Calculated properties

According to r²SCAN, Ta₄MoAs₄ (I4/m) has a density of states at the Fermi level of 0.30 per eV per atom.
According to r²SCAN, Y12Ni5Sn (Immm) has an occupation n_5p per Sn atom of 3.3 and a centroid of the occupied Sn 5p PDOS (E_F = 0) of -2.18 eV.
According to HSE06, Y2MgCoO6 (P21/c) has a calculated electronic band gap of 2.87 eV.
At the r²SCAN level, La3Cu8Zn (P3m1) shows an interband contribution to ε_2 at 0.5 eV of 93, an interband contribution to ε_2 at 0.75 eV of 71, an interband contribution to ε_2 at 1 eV of 47, an interband contribution to ε_2 at 1.25 eV of 37, an interband contribution to ε_2 at 1.5 eV of 31 and an interband contribution to ε_2 at 2 eV of 20.